{"formula": "near-interfacial V_O defect with one F atom added, a-Al2O3 on a-InGaZn4O7", "case": "in the amorphous Al2O3, 0.4 Å away from interface 2", "xc": "r2SCAN", "remark": "one site in one model; a nearby site is lower; a lower state of another sort isn't counted; includes a wider rearrangement of the stack; an unsure charge correction; a lower structure may be missing; not checked against measurements", "binding energy (positive if bound) relative to interstitial F 3.7 Å into the amorphous Al2O3 (Fermi level at the VBM of amorphous InGaZn4O7) [eV]": 2.23, "binding energy (positive if bound) relative to interstitial F 3.7 Å into the amorphous Al2O3 (Fermi level at mid-gap of amorphous InGaZn4O7) [eV]": 2.23, "binding energy (positive if bound) relative to interstitial F 3.7 Å into the amorphous Al2O3 (Fermi level at the CBM of amorphous InGaZn4O7) [eV]": 2.23}